First-principles data

Task: estimate the r2SCAN with half a core hole result for a hydroxyl's O at interstitial H (charge +1) in amorphous In-Zn-O with In:Zn = 1:2 (remark: such values missed their lab check; a learned potential made the glass; some sites aren't minima in HSE06; some sites include a lasting rearrangement of the glass).
Answer: maximum signed shift among 27 sites of the O K-edge NEXAFS onset from that of the same atom in the defect-free cell 2.59 eV, 1σ(ΔE_onset) for O K-edge absorption over 27 sites 0.37 eV, mean O K-edge threshold shift with respect to the defect-free structure at the same site, 3 sites bonded to 2 In 2.06 eV, mean shift of the O K-edge absorption onset for the 6 sites coordinated by 2 In and 1 Zn, relative to the same atom in the defect-free structure 1.92 eV, mean shift of the O K-edge absorption onset for the 9 sites coordinated by 1 In and 2 Zn, relative to the same atom in the defect-free structure 2.11 eV and mean O K-edge threshold shift with respect to the defect-free structure at the same site, 6 sites bonded to 3 Zn 1.93 eV

Task: estimate the r²SCAN result for a C_{O} center in baddeleyite (zirconium(IV) oxide) (O site, CN = 3 (Zr), d_avg = 2.09 Å, M = 0 μB (q = +4), 1 μB (q = +3)) (remark: it has rearranged away from the named sites; such energies were too low in their lab check).
Answer: E_em^vert (e⁻ capture, initial q = +4) 1.26 eV and vertical photoionization energy for electron emission from charge state +3 3.53 eV

Q: What does r2SCAN+rVV10//rev-vdW-DF2 give for the reaction SiH2I2* → SiH2I* + I* on Si-terminated CoSi2(111) precovered with 4.0 (Cp) per nm² (1.49 nm² cell) (remark: the same calculation in rev-vdW-DF2 missed its lab check on clean surfaces' barriers; the layer has a lower arrangement that the search missed; a lower path may have been missed; no saddle, and the path may rise further)?
A: The E_max(proposed path) − E(adsorbed reactant) is 1.35 eV and the apparent activation energy along the proposed path, relative to the reactant in the gas phase is 0.77 eV.

Q: What does PBE0-D3(BJ)//ωB97X-D3(BJ) (ωB97X-V for some structures) give for the gas-phase oxidative addition Ru(cymene) + HF → RuH(cymene)F (cymene: p-cymene) (remark: the same calculation in ωB97M-V missed its lab check on activation energies)?
A: The 298 K activation enthalpy for the triplet channel measured from the separated-reactant asymptote is 20.8 kJ mol⁻¹.

Task: estimate the rev-vdW-DF2 result for NiCl adsorbed on the mixed nickel/silicon-terminated (111) face of NiSi already covered with 6.9 chlorine atoms per square nanometer (1.16 nm² surface supercell) (remark: the layer rearranges into a higher form than its reference, and a lower one may exist).
Answer: net atoms-in-molecules (AIM) charge of the adsorbate -0.62 e, ΔΦ (after minus before adsorption) 0.26 eV and ω_max of the adsorbate (harmonic) 406 cm⁻¹

Q: What does optB88-vdW//rev-vdW-DF2 give for the reaction Ru(C6H6)(chd)* + O* → Ru(cyclo[CCHCHCHCHCH])(chd)* + OH* on Ru(10-11) (chd: 1,3-cyclohexadiene) (remark: the same calculation in rev-vdW-DF2 missed its lab check)?
A: The activation energy relative to the separately adsorbed reactants is 1.37 eV.

Task: estimate the r²SCAN result for an H interstitial near the interface of pseudomorphic In0.5Ga0.5P with GaAs(001) (7.1 Å deep in GaAs (interface 1), coordination 1 As + 1 Ga in charge state +1, 1 Ga in charge state -1) (remark: one site in one model; the same calculation in HSE06 missed its lab check).
Answer: energy of the +1/-1 transition level relative to the valence-band edge of GaAs 0.59 eV

Task: estimate the r²SCAN result for InAlP2 (P-4m2) with Ge on 3.12% of the Al sites (3.4×10²⁰ cm⁻³) (ordered alloy, periodic array of neutral dopants, at the undoped r2SCAN lattice, no spin-orbit coupling) (remark: not checked against measurements).
Answer: computed change in E_g with doping (host-like valence edge to host-like conduction edge) -0.003 eV